Computed values

## Sr2CaHf3O9 (Pm)
LDA results
remark: doubtful: it includes the strain energy of another functional's geometry
enthalpy of formation: -3.95 eV/atom

## tetragonal ScPb2TaO6 (No. 124)
PBEsol results
enthalpy of formation: -2.39 eV/atom

## hexagonal CsCdCO3H (No. 187)
r2SCAN results
enthalpy of formation: -1.20 eV/atom

## YSi2 (C2/m)
PBEsol results
enthalpy of formation: -0.65 eV/atom

## hexagonal Hf6CoTe2 (No. 189)
LDA results
enthalpy of formation: -0.51 eV/atom

## hexagonal RhGa2Al6 (No. 189)
r2SCAN results
enthalpy of formation: -0.27 eV/atom

## orthorhombic Ti2CSn (No. 40)
r2SCAN results
enthalpy of formation: 0.25 eV/atom

## Mg3LiCu2 (P4/mmm)
PBEsol results
enthalpy of formation: -0.06 eV/atom

## YFeSi (Pnma)
r2SCAN results
enthalpy of formation: -0.39 eV/atom

## HfTi2W2N5 (R3m)
PBEsol results
enthalpy of formation: -1.16 eV/atom

## Al5NAs2P2 (R3m)
N12 results
enthalpy of formation: -0.34 eV/atom

## BaLuLiS2Te (Cmcm)
PET-MAD-S 1.6+D3(BJ) (machine-learned potential) results
enthalpy of formation: -2.04 eV/atom

## trigonal V3Fe2Pt (No. 156)
PBEsol results
enthalpy of formation: 0.02 eV/atom

## SrZnTi2N4 (P4mm)
RPA@r2SCAN results
enthalpy of formation: -0.98 eV/atom

## tetragonal Cr4N3 (No. 139)
SevenNet-0 (machine-learned potential) results
enthalpy of formation: -0.52 eV/atom

## TiZrSnS6 (R-3), R-3 order with 0% unlike pairs
SevenNet-l3i5 (machine-learned potential) results
remark: doubtful: it includes the strain energy of another functional's geometry
enthalpy of formation: -1.03 eV/atom

## orthorhombic Y9ZnGa2 (No. 65)
WC results
remark: doubtful: it includes the strain energy of another functional's geometry
enthalpy of formation: -0.26 eV/atom

## rhombohedral Ta2V3W (No. 166)
PET-OMAD-S (machine-learned potential) results
enthalpy of formation: -0.10 eV/atom

## Sc8Si4TeSe3 (R-3m)
r2SCAN+SOC results
enthalpy of formation: -1.26 eV/atom

## SrNi2O3 (Cmmm)
r2SCAN results
enthalpy of formation: -1.64 eV/atom

## trigonal Mg4Zn2S3Te3 (No. 156)
PET-OMat-S+D3(BJ) (machine-learned potential) results
enthalpy of formation: -0.96 eV/atom

## orthorhombic TiMoSe4 (No. 35)
SCAN+rVV10 results
enthalpy of formation: -0.83 eV/atom

## GaAl4N2As3 (I-4m2)
PBEsol+D3(BJ) results
enthalpy of formation: -0.47 eV/atom

## monoclinic Pt7NiGe4 (No. 12)
HSE06 results
enthalpy of formation: -0.44 eV/atom

## cubic SrPb3Po4 (No. 221)
vdW-DF-C09 results
enthalpy of formation: -0.58 eV/atom

## tetragonal CsAgF3 (No. 140)
LDA results
remark: doubtful: it includes the strain energy of another functional's geometry
enthalpy of formation: -2.08 eV/atom

## trigonal VTa2TiN4 (No. 156)
PBEsol results
enthalpy of formation: -1.30 eV/atom

## cubic VNi5 (No. 216)
SOGGA results
enthalpy of formation: -0.04 eV/atom

## Ta3W4 (R3m)
PBEsol results
enthalpy of formation: -0.09 eV/atom

## rhombohedral Au2Ag3 (No. 166)
r2SCAN results
enthalpy of formation: -0.05 eV/atom

## Na3MoO4 (I-42m)
HSE06 results
remark: doubtful: it includes the strain energy of another functional's geometry
enthalpy of formation: -1.86 eV/atom

## orthorhombic Fe4Co2PtNi3 (No. 38)
r2SCAN results
enthalpy of formation: -0.11 eV/atom